ordered TaAs$_{0.5}$P$_{0.5}$(0 1 0) surface (#44), film thickness 6.8 Å; PBEsol; workfunction 4.8 eV
intermetallic WCu(0 1 0) surface (#67), film thickness 8.2 Å; PBEsol (remark: doubtful); DOS(E$_{F}$) 0.679 states/eV per atom
AuBe (P213); PBE (remark: doubtful: the average over energy may be far from the value at the Fermi level itself, and can even change the other way); average DOS within approximately ±0.4 eV of the Fermi level 0.211 states/eV per atom
IrPtGeSi(0 1 0) surface (#26), film thickness 12.2 Å; r²SCAN+SOC; workfunction 4.9 eV
lead hafnium titanium oxide (Pb$_{3}$Hf$_{2}$TiO$_{9}$) (#156); PBEsol (remark: doubtful); lattice constant c 7.104 angstrom
ScSbSe$_{2}$Te (#160), two-dimensional crystal, 3L; vdW-DF-cx (remark: doubtful); workfunction 3.8 eV
LiSi2N3 (Cmc21); LAK (remark: doubtful: it includes the strain energy of another functional's geometry); ΔH$_{f}$ -1.3 eV/atom
tin silicide (SnSi$_{5}$) (#156); r²SCAN+rVV10; calculated occupied-unoccupied gap 0.161 eV
ordered CoGe$_{0.5}$Si$_{0.5}$(0 0 1) surface (#4), film thickness 13.5 Å; PBEsol; average nearest-neighbour interatomic distance 2.296 angstrom; separation of the film's two opposite outermost atomic planes 12.81 angstrom; smallest interatomic separation 2.205 angstrom
lead germanide (PbGe$_{7}$) (#156); PBEsol (remark: doubtful); average DOS within approximately ±0.4 eV of the Fermi level 0.123 states/eV per atom
SnSSe (Cm), sheet, 2 layers; r²SCAN+rVV10; direction-averaged hole mass m$_{h}$ (harmonic mean) 0.367 m₀
CdZn$_{2}$Te$_{2}$Se (#156); PBE; calculated VBM–CBM gap 0.1 eV
Cd, (001) film, about 11 Å thick; SCAN; average DOS within approximately ±0.2 eV of the Fermi level 0.422 states/eV per atom
barium lanthanum tantalum oxide (Ba$_{2}$LaTaO$_{6}$) (#12), (0 1 0) facet, film thickness 12.1 Å; PBEsol; average nearest-neighbour interatomic distance 2.145 angstrom; separation of the film's two opposite outermost atomic planes 11.25 angstrom; smallest interatomic separation 1.858 angstrom
alpha-quartz germanium(IV) oxide (#154); r²SCAN; ΔH$_{f}$ -1.8 eV/atom; vs experiment: formation enthalpy -551 kJ/mol (hexagonal, 298 K)
AlB$_{3}$N$_{4}$(11$\bar{2}$0) surface (#156), film thickness 6.8 Å; HSE06; E$_{vac}$ − E$_{VBM}$ 6.2 eV
CoGe<sub>2</sub>RuV<sub>2</sub>(100) surface (Pmn2<sub>1</sub>), 5.7 Å thin film; r²SCAN; average DOS within approximately ±0.2 eV of the Fermi level 0.894 states/eV per atom
Ta2O5 (Cmmm), (010) surface, 19.5 Å film; r²SCAN; E$_{vac}$ − E$_{VBM}$ 5.9 eV
zinc-blende GeC (F-43m); GW (G0W0@PBE); calculated VBM–CBM gap 2.2 eV
intermetallic AgAuNi$_{4}$Sn$_{4}$ (#6); LDA; average DOS within approximately ±0.4 eV of the Fermi level 0.362 states/eV per atom
β-tin difluoride(0 0 1) surface, film thickness 8.2 Å; PET-MAD-S 1.6 (machine-learned potential); E$_{surf}$ 0.1 J/m2
ordered LaNi$_{4}$Al$_{0.5}$Ga$_{0.5}$ (#187); r²SCAN+rVV10; average DOS within approximately ±0.4 eV of the Fermi level 0.643 states/eV per atom
Mg$_{2}$SiSe$_{6}$S (#146); PBE+D3(BJ); effective mass of electrons 1.20 m₀
ThCr2Si2-type BaRu$_{2}$As$_{2}$(1 0 1) surface (#139), film thickness 7.9 Å; PBE; average nearest-neighbour interatomic distance 2.618 angstrom; separation of the film's two opposite outermost atomic planes 6.746 angstrom; smallest interatomic separation 2.392 angstrom